ferroelectric LiTaO3 [R3c], neutral Ta vacancy, Ta-rich; DFT-r2SCAN; formation energy without structural relaxation 20.63 eV; net moment change 1 Bohr magnetons
CuVO3 [Im-3], neutral Cu vacancy, site 2a at 0 0 0, Cu-rich; DFT-r2SCAN (remark: Another defect let the crystal relax to a form that is 4 meV per atom lower, so the crystal may be unstable, though in a metal so small a gain may come from the sampling of k-points); formation energy without structural relaxation -0.39 eV; net moment change 1 Bohr magnetons
Heusler ScPd₂Al [Fm3̄m, No. 225], neutral Pd vacancy, at the Pd-rich extreme; DFT-r2SCAN; formation energy without structural relaxation 1.85 eV; net moment change 0.0 Bohr magnetons
TiTaN₂ [P4/mmm, No. 123], neutral Ta vacancy, at the Ta-rich extreme; DFT-r2SCAN (remark: Another defect let the crystal relax to a form that is 3 meV per atom lower, so the crystal may be unstable, though in a metal so small a gain may come from the sampling of k-points); formation energy without structural relaxation 0.86 eV; net moment change 0.0 Bohr magnetons
Ba3Sn2P4 [P21/c], neutral P vacancy, site 4e at 0.49 0.2 0.79, P-rich; r²SCAN+rVV10; formation energy without structural relaxation 1.88 eV; net moment change 1 Bohr magnetons
NiZnSn [F4̄3m, No. 216], neutral Sn vacancy, at the Sn-rich extreme; DFT-r2SCAN; formation energy without structural relaxation 2.83 eV; net moment change 0.0 Bohr magnetons
monoclinic Y₂MoO₆, neutral O vacancy, Wyckoff site 8f, x = 0.07, y = 0.24, z = 0.58, O-rich chemical potential; DFT-r2SCAN; formation energy without structural relaxation 6.17 eV; net moment change 2 Bohr magnetons
MgCd₄O₅ [I4̄, No. 82], neutral Cd vacancy, at the Cd-rich extreme; DFT-r2SCAN; formation energy without structural relaxation 6.16 eV; net moment change 2 Bohr magnetons
vanadium(II) sulfide (VS) [Cmcm, No. 63], neutral S vacancy, at the S-rich extreme; DFT-r2SCAN; formation energy without structural relaxation 4.51 eV; net moment change 0.0 Bohr magnetons
CuAlSeS [I212121], neutral Al vacancy, Al-rich; DFT-r2SCAN; formation energy without structural relaxation 4.49 eV
C₉H₁₇NO₆ [P2₁, No. 4], neutral H vacancy, 2a site (0.38, 0.03, 0.48), H-rich conditions; r²SCAN+rVV10; formation energy without structural relaxation 2.03 eV; net moment change 1 Bohr magnetons
Zr5NiSb3 [P63/mcm], neutral Ni vacancy, Ni-rich; DFT-r2SCAN; formation energy without structural relaxation 0.99 eV; net moment change 0.0 Bohr magnetons
BaAg₂Te₂ [Pnma, No. 62], neutral Te vacancy, 4c site (0.31, 0.25, 0.52), under Te-rich conditions; r²SCAN+rVV10; formation energy without structural relaxation 3.50 eV; net moment change 0.0 Bohr magnetons
LaNiIn4 [Cmcm], neutral In vacancy, site 4a at 0 0 0, In-rich; DFT-r2SCAN; formation energy without structural relaxation 1.18 eV; net moment change 0.0 Bohr magnetons
Th8Co3IrSe4 [R-3m], neutral Th vacancy, site 18h at 0.16 0.84 0.1, Th-rich; r²SCAN+rVV10; formation energy without structural relaxation 3.78 eV; net moment change 0.0 Bohr magnetons
dicobalt carbide (Co₂C) [Pnnm, No. 58], neutral C vacancy, at the C-rich extreme; DFT-r2SCAN; formation energy without structural relaxation 0.63 eV; net moment change 0.0 Bohr magnetons